With DFT (r2SCAN), we obtain for RuCuP (Pmn21) a bulk modulus B0 of 166 GPa.
Calculations on S8 Sn1 Zr4 (R-3m) with DFT (r2SCAN) yield a bulk modulus B0 of 43 GPa.
Calculations on Ag2 Ba1 Bi2 O6 (C2/m) with DFT (r2SCAN) yield a bulk modulus B0 of 69 GPa.
Calculations on As4 Co1 Fe3 (Pm) with DFT (r2SCAN) yield a bulk modulus B0 of 94 GPa.
With DFT (r2SCAN), we obtain for Rh6 Sn6 Sr1 (Immm) a bulk modulus B0 of 142 GPa.
With DFT (r2SCAN), we obtain for C3 Cr2 Tm2 (C2/m) a bulk modulus B0 of 163 GPa.
Calculations on Os1 P4 Ru1 (P2/m) with DFT (r2SCAN) yield a bulk modulus B0 of 211 GPa.
With DFT (r2SCAN), we obtain for C1 S3 Sc8 (R-3m) a bulk modulus B0 of 72 GPa.